First-principles data

We ran GLLB-SC on ZrSi5C6 (space group P3m1) and found that its calculated smallest direct gap is 1.562 eV. When Sn2GeSiO8 (space group Cmmm) (under uniaxial strain of -2.4% in the [001] direction) is calculated with GW (G0W0 from PBE), the calculated smallest direct gap is 3.431 eV. When NaInI2O6 (space group Pc) is calculated with HSE06 (remark: doubtful: the cell's symmetry or starting geometry may have kept it from a lower structure), the calculated smallest direct gap is 2.045 eV. We ran r²SCAN+D3(BJ) on W2SSe3 (space group P-3m1) and found that its calculated smallest direct gap is 1.586 eV. We ran rev-vdW-DF2 on YSc4InN6 (space group Amm2) (+2.4% biaxial strain in the (001) plane, other dimensions held) and found that its calculated smallest direct gap is 1.069 eV. We ran HSE06@PBE on InGa5N6 (space group P3m1) (+3% biaxial strain in the (0001) plane, other dimensions held) and found that its calculated smallest direct gap is 1.762 eV. We ran PBE0@PBE on Li2BaTa2O7 (space group I4/mmm) (+1.5% [110] uniaxial strain, lateral dimensions fixed) and found that its calculated smallest direct gap is 5.005 eV. When YGa2AlN4 (space group P-42m) is calculated with PBE, the calculated smallest direct gap is 2.240 eV.